First-principles data

compound & space group & system & method & remark & direction-averaged Drude plasma frequency [eV] \\
\hline
GaAl2N2P & P3m1 & -1.5% uniaxial strain along [11-20] & r2SCAN & doubtful & 1.632 \\